Computed values

Q: What does rSCAN give for MgZnSn2O6 (R3) (+2.4% biaxial strain in the (0001) plane)?
A: The theoretical smallest direct gap is 2.490 eV.

Q: What does r2SCAN give for Sn5Si7 (Cm) (+2% biaxial strain in the (001) plane)?
A: The longest distance from Si to its first shell of neighbours is 2.654 Å and the strain normal to the (001) plane is -0.899 %.

Task: estimate the PBE+D3(BJ) result for beta-Mg3As2 (P-3m1) (+2% biaxial strain in the (10-10) plane).
Answer: hole mass (harmonic mean over directions) 0.154 m_e, energy relative to the unstrained cell 6.606 meV/atom and mean in-plane stress, positive in tension 1.700 GPa

Q: What does PET-MAD-S 1.6 (machine-learned potential) give for tetragonal Cl12 Cs4 Sn1 Ti1 (P4/mmm, tetragonal)?
A: The elastic constant C44 is 8.49 GPa.

Task: estimate the PBE+U result for orthorhombic Cr2 Na2 O6 Zn1 (Fdd2, orthorhombic).
Answer: volume 14.8 Å³/atom

Q: What does PBEsol give for InAl5Sb2As4 (Pmm2) (remark: doubtful)?
A: The hole mass (harmonic mean over directions) is 0.337 m_e.

Q: What does PET-MAD-S 1.6 (machine-learned potential) give for rhombohedral C1 Si3 (R3m, rhombohedral)?
A: The volume is 14.6 Å³/atom.

Q: What does PBE give for trigonal Ga1 In1 P1 Sb1 (P3m1, trigonal)?
A: The lattice constant a is 4.290 Å, the lattice constant c is 7.065 Å, the density is 4.975 g/cm³, the mean distance to the nearest neighbour is 2.518 Å, the shortest distance from Sb to its first shell of neighbours is 2.657 Å and the longest distance from Sb to its first shell of neighbours is 2.868 Å.

Q: What does PET-MAD-S 1.6 (machine-learned potential) give for trigonal As2 In6 P3 Sb1 (P31m, trigonal) (biaxially strained by -2% in the (0001) plane)?
A: The lowest optical phonon at the zone centre (negative if imaginary) is 47.80 cm⁻¹.

Task: estimate the SevenNet-0 (machine-learned potential) result for tetragonal Co1 Mn1 Pt1 (I4mm, tetragonal) (biaxially strained by +0.5% in the (100) plane).
Answer: energy relative to the unstrained cell -0.140 meV/atom and mean in-plane stress, positive in tension -0.075 GPa

Task: estimate the revPBE result for monoclinic Ni1 Sb1 Se4 (P2/m, monoclinic).
Answer: density of states within about 0.2 eV of the Fermi level 0.534 states/eV per atom

Q: What does PBEsol give for a 2D slab of Pb1 S6 Ta2?
A: The work function is 5.89 eV.